| crystal | case | theory | remark | adsorption energy (negative if bound) [eV] |
|---|---|---|---|---|
| HfCl4 adsorbed on hydroxylated monoclinic ZrO2(-111), with 2.3 terminal OH, 2.3 bridging OH and 2.3 H2O per nm² | coverage 0.75 per nm², intact | RPBE-D3//r2SCAN+rVV10 | not checked against measurements; a bond of the surface opens | -2.03 |